Computed values

Formula	Symmetry	System	Method	Calculated E_gap [eV]
Al2NP	P3m1	-	HSE06 hybrid DFT	0.22
Mg5S3Se2	R3m	(11-20)-oriented surface, film 6.2 angstroms in thickness	HSE06 hybrid DFT	3.83